DFT results

Ti4Ru3Pt (Pmmm) was studied in DFT (r2SCAN), where its nearest neighbours (Ti–Ru) equals 2.61 Å and its nearest neighbours (Ti–Pt) equals 2.68 Å.

Li2SbScSe4 (P2/m) was studied in DFT (r2SCAN), where its nearest neighbours (Sc–Se) equals 2.74 Å, its nearest neighbours (Li–Se) equals 2.76 Å and its nearest neighbours (Sb–Se) equals 2.83 Å.